{"formula": "CuSbSe2", "sg": "P3m1", "xc": "r²SCAN+rVV10", "ΔE vs. competing phases [meV atom⁻¹]": 46}
{"formula": "CoScVS4", "sg": "P4122", "xc": "r²SCAN+rVV10", "ΔE vs. competing phases [meV atom⁻¹]": 48, "cohesive energy (E_coh) [eV/atom]": 5.13}